DFT results

Q: What does optB88-vdW//r²SCAN+rVV10 give for the reaction butanal → C4H7O* + H* (as an enolate) on amorphous Al2O3 with 7.2 OH per nm² (1.11 nm² cell) (remark: r2SCAN+rVV10 missed its lab check on barriers; includes a surface proton's move; one patch of a glass that a learned potential made; the slab has a lower form)?
A: The ΔE‡ (from the adsorbed state) is 1.00 eV.

Task: estimate the HSE06 result for interstitial H near the interface of Al2O3 on GaN(0001) (5.1 Å into the amorphous Al2O3 from interface 1, the Ga face, (0001), of GaN against Al2O3, bonded to 1 O at charge +1, bonded to 1 Al at charge -1) (remark: one site in one model).
Answer: total spin magnetization in charge state +1 0.00 μ_B, d(H–O), shortest bond of the H atom, q = +1 0.985 Å and net atomic charge on the H atom from IAO population analysis, charge state +1 0.37 e